Calculated properties

[r2SCAN] an extra Fe atom in amorphous HfO2, mean over cells' lowest sites (remark: not checked against measurements; a learned potential made the glass; charge or spin leaves the guest in some cells): (0/+) defect level above the top of the valence band = 3.48 eV, (-/0) defect level above the top of the valence band = 3.86 eV
[DD-RSH-CAM] α-MoO3, Cu_i defect (remark: a lower state may be missing; less sure for a partly filled d or f shell; a charge may not be stable; this method missed its lab check): (2+/3+) defect level above the top of the valence band = 1.10 eV, (2+/3+) defect level below the bottom of the conduction band = 3.55 eV
[DD-r2SCAN] zinc-blende GaP (space group F-43m), Ga on P's site, in its lowest form at each charge (remark: not checked against measurements): (2-/-) defect level above the top of the valence band = 1.23 eV, pressure dependence of the (-1/-2) level above EV, d(ET − EV)/dP = 5 meV/GPa, pressure dependence of the (-1/-2) level depth below EC, d(EC − ET)/dP = -23 meV/GPa
[HISS] rutile TiO2, Os_Ti defect, net spin moment: 2 μB for charge 0, 1 μB for charge -1 (remark: depends on the cell's size; this method missed its lab check): (-/0) defect level above the top of the valence band = 3.37 eV, (-/0) defect level below the bottom of the conduction band = 0.78 eV
[G₀W₀@r2SCAN + r2SCAN relaxation energies] MgAl2O4 spinel (space group Fd-3m), Pd on Al's site (remark: less sure for a partly filled d or f shell; an unsure finite-size correction; the host's gap may be too narrow; not converged with the cell's size; not checked against measurements): (3-/2-) defect level above the top of the valence band = 7.33 eV
[HISS] tetragonal GeO2, Au_Ge defect, overall spin moment 0 μB when the defect charge is +1, 1 μB when it is 0, metastable arrangement when it is 0 (remark: this method missed its lab check): (0/+) defect level above the top of the valence band = 2.49 eV, (0/+) defect level below the bottom of the conduction band = 2.55 eV
[DD-RSH-CAM] macedonite (PbTiO3), Se_O defect, at the 1b Wyckoff position with 1 Ti nearest neighbours, average distance 1.76 Å: (0/+) defect level above the top of the valence band = 1.04 eV, (0/+) defect level below the bottom of the conduction band = 2.82 eV
[DD-r2SCAN] 4H-SiC, F_C–Sc_Si complex, lowest-energy structure taken separately for each charge (remark: its two charges lie on unlike sites or axes; not checked against measurements): (0/+) defect level above the top of the valence band = 1.80 eV, pressure dependence of the (+1/0) level above EV, d(ET − EV)/dP = 9 meV/GPa, pressure dependence of the (+1/0) level depth below EC, d(EC − ET)/dP = -6 meV/GPa
[HSE06] cubic diamond (C), Ge_C–Mg_C complex, net spin moment: 0 μB for charge 0, 1 μB for charge -1 (remark: it has rearranged away from the named sites): (-/0) defect level above the top of the valence band = 4.54 eV, (-/0) defect level below the bottom of the conduction band = 0.76 eV
[r2SCAN] monoclinic HfO2 (space group P21/c), C on O's site next to a vacancy of O, on the O site with 4 Hf neighbours at a mean 2.20 Å and the O site with 3 Hf neighbours at a mean 2.08 Å, net spin 1 μB at charge -1 and 0 μB at charge -2, in a metastable form at charge -2 (remark: this method missed its lab check): (2-/-) defect level above the top of the valence band = 4.21 eV, (2-/-) defect level below the bottom of the conduction band = 0.37 eV
[HSE06 on r2SCAN geometries] germanium interstitial in amorphous AlN, ensemble mean over amorphous models, lowest-energy site in each (remark: not checked against measurements; a learned potential made the glass): (0/2+) defect level above the top of the valence band = 1.93 eV
[r2SCAN] wurtzite BeO, v_Be defect, net spin moment: 1 μB for charge -1, 0 μB for charge -2 (remark: this method missed its lab check): (2-/-) defect level above the top of the valence band = 1.85 eV, (2-/-) defect level below the bottom of the conduction band = 6.71 eV
[HSE06] HfZrO4 (space group P21), Be on Zr's site, an ordered alloy (remark: the host's gap may be too narrow): (2+/3+) defect level above the top of the valence band = 0.93 eV, (2+/3+) defect level below the bottom of the conduction band = 4.81 eV, (2-/2+) defect level above the top of the valence band = 1.31 eV, (2-/2+) defect level below the bottom of the conduction band = 4.43 eV
[DD-r2SCAN] corundum (Al2O3), Mo_Al defect, net spin moment: 1 μB for charge +2, 2 μB for charge +1: (+/2+) defect level above the top of the valence band = 2.98 eV, (+/2+) defect level below the bottom of the conduction band = 7.17 eV
[HSEsol] wurtzite GaN, Ca_Ga–Cd_Ga complex, lowest-energy structure taken separately for each charge (remark: the spin is unsure; not checked against measurements): (0/+) defect level above the top of the valence band = 0.10 eV, pressure dependence of the (+1/0) level above EV, d(ET − EV)/dP = -2 meV/GPa, pressure dependence of the (+1/0) level depth below EC, d(EC − ET)/dP = 39 meV/GPa
[HSE06] monoclinic yttrium aluminum nitride (YAl3N4) (space group Cm), Pt_Y defect, ordered phase of the alloy (remark: spin-orbit coupling matters here, and is left out; less sure for a partly filled d or f shell; a charge may not be stable; the host's gap may be too narrow): (3-/2-) defect level above the top of the valence band = 3.67 eV, (3-/2-) defect level below the bottom of the conduction band = 0.06 eV